First-principles data

At the ωB97M-V//PBE0-D3(BJ) level, the gas-phase reaction P(NMe2)3 + NH3 → P(NH2)(NMe2)2 + HNMe2 (remark: not checked against measurements; the barrier from the reactants' complex may be much higher) shows a single-step enthalpy barrier at 298 K from separated reactants of 186.1 kJ mol⁻¹, an apparent Gibbs free energy barrier of the single step at 298 K and 1 bar, relative to infinitely separated reactants of 236 kJ mol⁻¹, an apparent Gibbs free energy barrier of the single step at 500 K and 1 bar, relative to infinitely separated reactants of 269 kJ mol⁻¹ and an apparent Gibbs free energy barrier of the single step at 700 K and 1 bar, relative to infinitely separated reactants of 301 kJ mol⁻¹.
According to r²SCAN, an H atom (neighbours Zn at 1.72 Å (which has 3 O), In at 1.95 Å (4 O); nearest O at 2.62 and 2.63 Å) at an O vacancy holding one H (charge +1; as H on metal; the missing O was bonded to 2 In and 1 Zn; nearest metals Zn at 1.9 Å, In at 2.1 Å, In at 2.3 Å, Ga at 3.2 Å and Ga at 3.3 Å) in a-InGaZnO4 (cooling rate 270 K/ps) (remark: such values missed their lab check, which had only other elements; a learned potential made the glass) has a ²H NMR quadrupolar coupling parameter C_Q of 0.056 MHz and an EFG asymmetry parameter η of 0.14.
At the r²SCAN level, Mo-site As at the energy barrier top for 1/2[11-1] shear on (112) in Mo in Im-3m, no. 229 (remark: not checked against measurements) shows an E_seg at the site nearest the fault plane, negative for binding of -1.147 eV.
According to r²SCAN, interstitial H near the interface of HfO2 on Si(001) (0.9 Å into the Si from interface 1, the upper (001) face of Si against HfO2, bonded to 1 O at charge +1, bonded to 1 Si at charge -1) (remark: one site in one model; one charge is only metastable; the same calculation in HSE06 missed its lab check) has an ε(0/-1) − E_VBM, Si of -0.40 eV.
According to optB88-vdW//r2SCAN+rVV10, tetrakis(dimethylamido)hafnium adsorbed on a full inhibitor layer of pyridine (bound by pyridine → C5H4N* + ½ H2; 4.5 per nm²), less one molecule per cell, on clean TiN (100) facet (1.78 nm² surface unit cell) (remark: not checked against measurements; its electronic state is in doubt) has an E_ads of the molecule (negative = bound) of -0.87 eV.
According to r2SCAN+rVV10, a free-standing (-111) film of 5 cation layers cut from monoclinic (P21/c) HfO2 (with 3 HCl taken up on each face per 44 Å² cell) (remark: not checked against measurements) has an average bond distance in metal layer 1 counting inward from the surface (mean of top and bottom) of 2.166 Å, an average bond distance in metal layer 2 counting inward from the surface (mean of top and bottom) of 2.122 Å and an average bond distance in metal layer 3 counting inward from the surface (mean of top and bottom) of 2.124 Å.
At the optB88-vdW//rev-vdW-DF2 level, the surface reaction BH2N(C(CH3)(NCH3))(CH3)(ads) → BHN(C(CH3)(NCH3))(CH3)(ads) + H(ads) on Ru(0001) (remark: not checked against measurements) shows a reaction energy at infinite separation of the adsorbed species of -0.10 eV.
At the RPBE//rev-vdW-DF2 level, Hf(NH3)F4 adsorbed on Hf/N-terminated HfN(100) (remark: the same calculation in rev-vdW-DF2 missed its lab check; the program warned about an electronic state) shows a ΔE_form (ref. Hf(s), HF(g), NH3(g), H2(g)) of -9.18 eV.
According to HSE, Al_Ti in antiferrodistortive SrTiO3 (charge 0, spin 1/2, about C1 symmetry, nucleus: O with 1 Al at 1.91 Å, 1 Ti at 1.91 Å and 3 Sr at 2.74 to 2.78 Å, 2.62 Å from the atom with the most spin) (remark: this charge is never the stable one; some of the distortion may be the host's own) has an isotropic part of the ¹⁷O hyperfine tensor of -11.5 MHz, a ¹⁷O anisotropic HFCC A_aniso (A∥ = A_iso + 2A_aniso) of -11.7 MHz, a Voronoi spin population of the atom of 0.067 electrons, a PAW-sphere s spin population of the atom of 0.002 electrons and a p-orbital spin population in the atom's PAW sphere of 0.061 electrons.
According to RPBE on r2SCAN+rVV10 geometries, Ga single atom + V_Se(top) + V_Se(bottom), same column, in free-standing 1H-WSe2 monolayer (remark: the same calculation in r2SCAN+rVV10 missed its lab check) has a depth of the deepest binding site below the free-atom energy (positive if bound) of 1.51 eV, an ETS − E_free atom for penetration through the sheet of 1.17 eV, an energy of the lowest-energy site referenced to the adatom on the pristine sheet of -1.33 eV and a transition-state energy of through-layer migration, adatom on the pristine layer as reference of 1.36 eV.
At the r²SCAN level, a freestanding 0.75-nm-thick (110)-oriented thin film of cobalt silicide (CoSi2) in Fm-3m, no. 225 (4-atomic-layer slab, ordered Cl adsorption on the top side at a coverage of 5 × 10¹⁴ atoms/cm², conduction along [1-10] at 300 K) (remark: not checked against measurements) shows a conductance per unit width in the ballistic limit of 5.04 G₀/nm, a ballistic electrical conductance divided by cross-section area of 0.519 ×10¹⁵ S/m², a ballistic conductance per unit area normalised by its bulk value of 0.650, a conductivity relative to bulk at the same constant relaxation time of 0.375 and a fraction of the adsorbate-free film's ballistic conductance along the same lattice direction of 0.694.
At the DD-PBE0 on HSE06 geometries level, Zn_Ga in wurtzite GaN (charge 0, spin 1/2, about Cs symmetry, nucleus: N with 3 Ga at 1.91 to 1.93 Å and 1 Zn at 1.99 Å, 3.32 Å from the atom with the most spin, mean of 2 alike) shows a ¹⁴N isotropic hyperfine coupling constant of 1.83 MHz, an axial part b of the ¹⁴N hyperfine interaction (A∥ = a_iso + 2b) of 3.20 MHz, a CQ(¹⁴N) of -0.81 MHz and a Voronoi spin population of the atom of 0.059 electrons.
At the r²SCAN level, an O atom (bonded to 2 In and 1 Ga; 2.70 Å from the defect) at interstitial H (charge -1; as H on metal; nearest metals In at 1.9 Å, In at 2.0 Å, In at 2.2 Å, Zn at 2.9 Å and Ga at 3.2 Å) in non-crystalline In–Ga–Zn oxide with [In]:[Ga]:[Zn] = 2:2:1 (remark: not checked against measurements; a learned potential made the glass; usually not the lowest form at this charge; without the cell's charged background, about 0.2 eV higher per unit of positive charge; with the core hole its sign may differ) shows an O 1s BE shift (initial state only) vs. mean O BE of the defect-free film of -0.32 eV and an initial-state O 1s core-level shift (CLS) from the same atom's binding energy in the pristine structure of -0.35 eV.
At the a mean-field microkinetic model on rev-vdW-DF2 (worse than guessing on published processes) level, thermal ALD of Rh on Rh(111) from [RhCl(PF3)2]2, then chd (doses: 10 Pa for 2 s then 100 Pa for 10 s, with 5 s purges, chd: 1,3-cyclohexadiene) (remark: this model missed its lab check; no growth of Rh, with solid C favoured; that may be false, as this functional puts deposition too far uphill; a gap in growth may be false, as a full layer can jam in the model) shows a net number of Rh atoms deposited per unit area per cycle at 300 °C of 0.010 atoms/nm² and a net number of Rh atoms deposited per unit area per cycle at 400 °C of 0.00 atoms/nm².
According to r2SCAN-D4//PBE0-D3(BJ), the gas-phase reaction MoI4 → MoI3 + I (remark: not checked against measurements) has a 298 K enthalpy of reaction of 237.3 kJ mol⁻¹.
At the ωB97M-V//ωB97X-D3(BJ) level, the gas-phase ion-pair dissociation e⁻ + GeCl2(OH) → GeCl(OH)⁺ + Cl⁻ + e⁻ (remark: not checked against measurements) shows a 0 K thermochemical threshold energy of 8.18 eV.
At the r²SCAN level, wurtzite ZnO containing 8.33 at.% beryllium relative to total cations ((0001) film, -3% epitaxial strain, one Zn44Be4O48 SQS supercell, single-domain state) (remark: the same calculation in r2SCAN+rVV10 missed its lab check) shows a piezoelectric charge constant d33,f of a clamped film, perpendicular to the film plane of 2.99 pm/V.
According to r2SCAN+rVV10, the reaction Mo(CO)6 → Mo(CO)5* + CO on dried a-SiO2 substrate with strained Si exposed at the surface and free OH at 1.4 groups/nm² (1.45 nm² surface unit cell) (remark: one patch of a glass that a learned potential made; the slab has a lower form) has a Mo–O separation at the saddle point for the bond that forms of 2.90 Å, a dTS(Mo–C) of the bond cleaved in the reaction of 2.96 Å, a lower limit of the transition-state imaginary frequency of 102 cm-1 and a ZPE correction to the transition-state energy, relative to the separated reactants of -0.02 eV.
At the ωB97M-V//ωB97X-D3(BJ) level, gaseous Ni(CO)3 (name: tricarbonylnickel) (remark: not checked against measurements) shows a vertical electron affinity of 0.73 eV, an adiabatic electron affinity Eea of 0.89 eV and a vertical photodetachment energy of the anion of 1.02 eV.
According to DD-PBE0 on HSE06 geometries, V_Si in hafnon (HfSiO4) (charge +1, spin 3/2, about Cs symmetry, nucleus: O with 1 Si at 1.63 Å and 2 Hf at 2.15 to 2.31 Å, 2.19 Å from the atom with the most spin) (remark: this charge is never the stable one; a lower, rearranged state exists; the state is in doubt; the ground state is unsure) has an isotropic part of the ¹⁷O hyperfine tensor of -27.9 MHz, a ¹⁷O anisotropic HFCC A_aniso (A∥ = A_iso + 2A_aniso) of -5.40 MHz and a Voronoi spin population of the atom of 0.096 electrons.
At the B2GP-PLYP-D3(BJ)//ωB97X-D3(BJ) level, the reaction Se(SiH3)Cl(g) + e⁻ → SeCl⁻(g) + SiH3(g) (remark: not checked against measurements) shows a 0 K thermochemical threshold energy of 0.61 eV.
At the r2SCAN ΔSCF level, the B_Si-H_i associate in Si2N2O in Cmc2_1, no. 36 (charge 0, atom: O with 1 H at 0.96 Å and 1 Si at 1.64 Å, 1.0 Å from the defect) (remark: such values missed their lab check) shows an O 1s core-electron binding energy shift (ΔCEBE) relative to the pristine lattice of 0.54 eV, an initial-state contribution to the O 1s core-level shift relative to the perfect crystal of 0.22 eV and a final-state contribution to the O 1s core-level shift relative to the perfect crystal of 0.32 eV.
At the r2SCAN+rVV10 level, wurtzite AlN with an In cation site fraction of 16.7% and every dopant column along c fully occupied (Al40In8N48 cell at its equilibrium lattice parameters) shows a mean Bader charge on Al atoms of 2.50 e, a mean Bader charge on In atoms of 1.56 e and a mean Bader charge on N atoms of -2.34 e.
According to HSE, W_i in cubic Y2O3 in Ia-3, no. 206 (remark: a lower state may be missing; spin-orbit coupling matters here, and is left out; less sure for a partly filled d or f shell; the host's gap may be too narrow; this method missed its lab check) has a transition level ε(3+/4+) measured from the VBM of 2.02 eV, a transition level ε(3+/4+) measured down from the CBM of 3.64 eV, a transition level ε(0/1+) measured from the VBM of 4.33 eV and a transition level ε(0/1+) measured down from the CBM of 1.33 eV.